Computed values

compound; space group; system; functional; remark; E − E_FM (reference started ferromagnetic) [meV per Fe atom]
L10 PdFe; P4/mmm; spins alternating (100) planes; PBE; doubtful: it includes the strain energy of another functional's geometry; 98.77